First-principles data

Formula, System, Theory, Number of vacant As sites left, Number of vacant Ga sites left, Number of vacant In sites left, "Number of atoms left out of place (interstitial, shifted or on another element's site)", Number of atoms that took a like atom's site, Final distance of the struck atom from its site [Å]
ordered In₀.₅Ga₀.₅As, "arsenic recoil atom, ZB with CuAu ordering, 2 Ga + 2 In nearest neighbours, 144-atom cell, 0 K, PKA direction [0.53 -1 -0.79], 57° off the nearest-neighbour bond, straight-line miss distance 1.5 Å at the In atom 4.7 Å ahead, single run at 11.9 eV", r2SCAN molecular dynamics, 1, 0.00, 0.00, 1, 0.00, 5.6